When intact adsorbed SiH2I2 on clean NiAl(110) (1.08 nm⁻² coverage) is calculated with r2SCAN on r2SCAN+rVV10 geometries (remark: partly dissociated, with a bond stretched by over 18%), the work function of the adsorbate-covered surface is 4.25 eV.

When the gas-phase reaction IrHF5 → IrF4 + HF is calculated with ωB97M-V//PBE0-D3(BJ) in PySCF (remark: not checked against measurements), the reaction enthalpy change, ΔH_rxn (298 K) is -217.5 kJ mol⁻¹.

When a surface Ru atom (bonded to 9 Ru, and to C of the adsorbate; 1.1 Å below the adsorbate-free surface's top heavy atom) beside reacted COS (split into CO (on Ru) and S (on Ru)) on Ru(0001), with a quarter layer of O in hcp hollows (2×2) (coverage 0.99 per nm²) is calculated with r2SCAN on r2SCAN+rVV10 geometries (remark: other products may be lower), the ground-state q_Bader(Ru) is 0.11 e and the final-state Bader charge of Ru, including the core-hole charge is -0.20 e.

We ran r2SCAN with semicore states on an O atom (bonded to 3 In and 2 Zn at 2.01 to 2.61 Å) in amorphous phase of In-Ga-Zn-O with 5:1:3 cation stoichiometry (defect-free, melt-quenched sample 2) (remark: such values missed their lab check; a learned potential made the glass) and found that its ¹⁷O NMR quadrupolar coupling parameter C_Q is 3.50 MHz.

We ran HSE06 hybrid DFT on interstitial Mn in diamond cubic Si (Fd-3m) (charge +1, spin 2, about C3v symmetry, nucleus: Si with 4 Si at 2.35 to 2.43 Å and 1 Mn at 2.78 Å, 2.78 Å from the atom with the most spin, mean of 3 alike) and found that its Voronoi spin population of the atom is -0.016 electrons, its local s-channel spin population (PAW-sphere projection) is 0.001 electrons, its p-projected spin magnetization within the atom's PAW sphere is -0.008 electrons and its d-orbital spin population in the atom's PAW sphere is 0.002 electrons.

We ran r2SCAN+rVV10//rev-vdW-DF2 on the reaction NH3* + O* → NH2* + OH* on Mo(110) precovered with 10.7 O per nm² (1.12 nm² cell) (remark: the same calculation in rev-vdW-DF2 missed its lab check on clean surfaces' barriers; the layer has a lower arrangement that the search missed; the layer rearranges into a higher form than its reference, and a lower one may exist) and found that its ETS − EIS, with the reactants adsorbed separately as the initial state is 1.25 eV, its reverse activation barrier from the separately adsorbed products is 1.12 eV and its transition-state destabilisation relative to the clean surface, both energies referenced to the gas (positive = less stable) is 0.55 eV.

We ran r2SCAN+rVV10 on one Rh atom on free-standing pristine monolayer 1H-MoS2, at 6% biaxial tension (at the global energy minimum) and found that its out-of-plane distance from the centre plane of the sheet is 0.00 Å, its net Bader charge of Rh is 0.17 e, its Rh magnetic moment (Hirshfeld) is 0.07 μ_B, its net magnetic moment (spin) is 1 μ_B, its shortest rhodium–sulfur distance is 2.29 Å and its shortest rhodium–molybdenum distance is 2.45 Å.

When an adsorbed NH2 layer on the Si-terminated (021) surface of C49-phase TiSi2 (lattice constants a < c < b) (surface cell area 1.36 nm²) is calculated with r2SCAN+rVV10//rev-vdW-DF2 (remark: not checked against measurements), the mean reaction energy per adsorbate for forming the adlayer from NH3(g) and H2(g), at 0.7 nm⁻² is -1.52 eV, the mean reaction energy per adsorbate for forming the adlayer from NH3(g) and H2(g), at 3.7 nm⁻² is -1.13 eV, the mean reaction energy per adsorbate for forming the adlayer from NH3(g) and H2(g), at 5.2 nm⁻² is -0.95 eV and the mean reaction energy per adsorbate for forming the adlayer from NH3(g) and H2(g), at 7.4 nm⁻² is -0.79 eV.

We ran ωB97X-D3(BJ) on gaseous Se(vinyl)2⁻ (doublet, anion of: divinylselenium) (remark: the ion is at best metastable) and found that its zero-point energy correction is 2.190 eV.

When MeOH adsorbed on hydroxylated β-Ga2O3(010), with 5.8 terminal OH and 5.8 bridging OH per nm² (intact molecule, surface coverage 0.73 nm^-2) is calculated with r2SCAN+rVV10, the net atoms-in-molecules (Bader) charge on the adsorbate is 0.04 e and the vacuum level shift upon adsorption is -0.28 eV.

When the vapor-phase elimination of atomic I from PI3 to give PI2 is calculated with r2SCAN-D4//ωB97X-D3(BJ) (remark: not checked against measurements), the D_0 is 1.80 eV.

When the gas-phase dissociative ionization e⁻ + LaCp3 → LaCp2⁺ + Cp + 2 e⁻ is calculated with PBE0-D3(BJ)//ωB97X-D3(BJ) (remark: not checked against measurements), the Eth (thermochemical, 0 K) is 8.70 eV.

We ran binary-encounter-Bethe (BEB) theory on Hartree-Fock orbitals with an ωB97M-V threshold on gaseous n-C6H14 (name: hexane) (remark: not checked against measurements) and found that its electron-impact total ionization cross section (TICS) at 100 eV is 15.8 Å², its electron-impact total ionization cross section (TICS) at 200 eV is 12.5 Å², its electron-impact total ionization cross section (TICS) at 500 eV is 7.29 Å² and its electron-impact total ionization cross section (TICS) at 1000 eV is 4.41 Å².

We ran transition-state theory on r2SCAN+rVV10 on the reaction Sn (adatom) + Ge (top layer) → Sn (top layer) + Ge (adatom) (an adatom's exchange into the top layer) on clean germanium (001) surface with a 2×1 reconstruction (2.56 nm² surface cell) (remark: not checked against measurements; its electronic state is in doubt) and found that its log10 of the rate constant in s⁻¹ at 300 °C is 6.0, its log10 of the rate constant in s⁻¹ at 400 °C is 7.0 and its log10 of the rate constant in s⁻¹ at 500 °C is 7.7.

We ran DD-PBE0 + transition-state theory with r2SCAN prefactors on O-site vacancy in amorphous quaternary In–Ga–Zn–O, In:Ga:Zn = 1:3:6 (model 2 (154 atoms/cell)) (remark: a learned potential made the glass; not checked against measurements; corrected for the glass's own relaxation) and found that its activation energy of the defect's diffusivity at charge +2, 100 to 400 °C is 1.91 eV and its log10 of the diffusion pre-exponential factor D0 in cm²/s, charge state +2, 100 to 400 °C is -0.3.

We ran DFT (PBEsol) on Hf0.5Zr0.5O2 (polar orthorhombic Pca2₁) doped with Mn on 6.25% of the cation sublattice and charge-balanced by vacancies on 3.12% of O sites (stress-free, one SQS (Hf15Zr15Mn2O62), homogeneous switching, polar layers become spacers and spacers become polar) (remark: not checked against measurements) and found that its ferroelectric switching barrier is 58.2 meV per formula unit, its energy difference between the reversed and initial states at fixed dopant positions is 39.2 meV per formula unit and its c-axis spontaneous polarization, half the polarization change on switching is 48.5 μC cm⁻².